First-principles data

| crystal | symmetry | theory | result |
|---|---|---|---|
| Ga1 Sb1 Ti1 | P4/nmm | PET-OMat-S (machine-learned potential) | min. optical phonon freq. at Γ (imag. as negative) 74.62 cm-1 |
| BaSnSb2O8 | P-3m1 | PBEsol+D3(BJ) | elastic tensor component C33 94.41 GPa; elastic tensor component C44 9.89 GPa; VRH Poisson's ratio 0.368; longitudinal sound velocity vl (polycrystalline) 4.224 km/s; polycrystalline shear wave velocity 1.930 km/s; Debye temperature ΘD from the average sound velocity 250.4 K |
| Cd3 Hg1 S4 Sn4 | Cm | PET-OMat-S (machine-learned potential) | Debye temperature ΘD from the average sound velocity 135.3 K |
| Mg2PbSiSb4 | I-4 | r²SCAN | mean atomic volume 33 A^3/atom |